Calculated properties

formula & system & functional & remark & height of F above the clean surface's top atoms [Å] & distance from F to the nearest Si [Å] & distance from F to the nearest Ti [Å] & distance from F to the nearest other F of the layer [Å] & Bader charge of F [e] \\
\hline
fluorine interstitial in the subsurface region of C54-TiSi$_2$(111) (Si-terminated) & axes a < b < c, the most weakly bound atom of an adsorbed layer of 4.4 F atoms/nm² (3 per cell), with the others left on the surface, most stable site 2.15 to 4.3 Å deep & rev-vdW-DF2 & the clean surface is partly reconstructed & -3.31 & 1.85 & 2.09 & 5.65 & -0.94 \\